Simulation summary

RuCpEt(CO)2 adsorbed on bare β-Mo2N(001), coverage 0.69 per nm², intact / r2SCAN+rVV10 (remark: partly dissociated, with a bond stretched by over 18%; the surface is metastable, as it has a lower form) / largest-magnitude change in C-C bond length on adsorption (signed) 0.065 Å
(2,4-dimethylpentadienyl)(ethylcyclopentadienyl)ruthenium adsorbed on bare RuAl(110), molecular adsorption, coverage 1.00 nm⁻² / r2SCAN+rVV10 (remark: partly dissociated, with a bond stretched by over 18%) / largest-magnitude change in C-C bond length on adsorption (signed) 0.072 Å